r2SCAN+D3(BJ) gives monoclinic Ta2CdCl6 in C2/m (remark: doubtful) a DOS within ~0.2 eV of EF of 0.248 states/eV per atom.
rev-vdW-DF2 gives Mg2Sc2Cd3Zn in P-4m2 a ΔHf of -0.29 eV/atom.
rVV10 gives HfTi2S2Se4 in P3m1 (on the lattice of HfSn2S2Se4) a lowest q = 0 optical phonon frequency ν_opt (minus sign if imaginary) of -59.93 cm-1.
PBEsol predicts that Mg3GeC2N6 in C2/m (remark: doubtful: it relaxed to a cell whose proportions differ from the given one's by over 8%) has an incompressibility of 82 GPa.
r2SCAN predicts that monoclinic Ca2OBrI in C2/m has an average distance from the Ca site to the atoms in its nearest-neighbour shell of 2.247 Å.
HISS gives IrGe in P213 an incompressibility of 255 GPa.
PET-OMat-S (machine-learned potential) gives monoclinic Pb2Sn2Se2STe in Cm a V/N of 29.6 Å3/atom.
HSE06 predicts that triclinic Li2Ca2BrCl5 in P1 has a lattice parameter a of 6.733 Å, a cell length b of 6.774 Å, a c of 7.232 Å, a ρ of 2.373 g/cm^3 and a mean nearest-neighbour distance of 2.524 Å.
EAM (force field) gives orthorhombic Ti2PtPd in Cmmm a V/N of 16.3 Å3/atom.
LDA predicts that tetragonal La2NiP2 in I4/mmm has a DOS within ~0.2 eV of EF of 0.276 states/eV per atom.
GW (G0W0 from HSE06) predicts that tetragonal Mg3Cd3S4Se2 in P4mm has a theoretical minimum direct energy gap of 2.545 eV.
r2SCAN gives orthorhombic Hg5S2Se3 in Imm2 a lowest q = 0 optical phonon frequency ν_opt (minus sign if imaginary) of 15.05 cm-1.
r2SCAN gives rhombohedral Sc2Co3Ga in R-3m (under uniaxial strain of +1% in the [1-100] direction) a lattice parameter a of 5.040 Å, a c of 11.46 Å, a ρ of 6.691 g/cm^3, a mean nearest-neighbour distance of 2.526 Å, a d_min(Ga–first shell) of 2.398 Å and a longest Ga–X distance (X = first-shell neighbor) of 2.398 Å.
r2SCAN predicts that Au2In3 in P-3m1 has a ρλ figure of merit for c-axis transport of 11.63 10⁻¹⁶ Ω m².
r2SCAN gives monoclinic Y3Sc2InN6 in C2/m (remark: doubtful) a conduction-band effective mass of 0.35 mₑ.
r2SCAN predicts that cubic RhNiCuSn in F-43m has a ρ of 10.28 g/cm^3, a mean nearest-neighbour distance of 2.622 Å, a lattice parameter a of 6.056 Å and a mean Sn-site bond distance (CN = 8) of 2.622 Å.